Computed values

- ScHOSe (space group P2_1/m, No. 11): MS2 atomic volume 14.4 Å^3/atom
- InAl5N5Sb (space group Cm, No. 8): PBEsol atomic volume 14.3 Å^3/atom
- Si7Ge2Sn5 (space group R3m, No. 160), -0.8% isotropic strain within the (10-10) plane: PET-OMat-S (machine-learned potential) atomic volume 25.9 Å^3/atom
- TaV2Cr4Mo (space group Pmmm): N12 atomic volume 12.9 Å^3/atom
- Mg4SSe2Te (space group Aem2): HSE06 atomic volume 26.9 Å^3/atom
- Be2AlGaSi2N6 (space group P1): HSE06 atomic volume 9.1 Å^3/atom
- FeCoZn (space group P6_3/mmc, No. 194): r2SCAN atomic volume 11.9 Å^3/atom
- Ba2Sc2O5 (space group P4/mmm), at 3 GPa: HSE06 atomic volume 15.3 Å^3/atom